Within r2SCAN + transition-state theory, a-InGaZnO<sub>4</sub> (cooled at 3 K/ps) with interstitial H (avg. over sites) (remark: a learned potential made the glass; not checked against measurements) is found to have a log10 of the lowest-barrier hop's rate per second (charge +1, the proton moves to another O, at 100 °C) of 5.2, a log10 of the lowest-barrier hop's rate per second (charge +1, the proton moves to another O, at 250 °C) of 7.4 and a log10 of the lowest-barrier hop's rate per second (charge +1, the proton moves to another O, at 400 °C) of 8.5.